Formula; System; Theory; Remark; Charge-transition level (+3/+2) above the valence band edge of bixbyite In2O3 [eV]; Charge-transition level (+3/0) above the valence band edge of bixbyite In2O3 [eV]; Charge-transition level (+2/0) above the valence band edge of bixbyite In2O3 [eV]
near-interface N_O defect in a-Al2O3/In2O3(001) (bixbyite); site in bixbyite In2O3, depth 0.1 Å, origin at interface 1; r2SCAN; "one site in one model; includes a wider rearrangement of the stack; the same calculation in HSE06 missed its lab check"; 0.76; 0.71; 0.68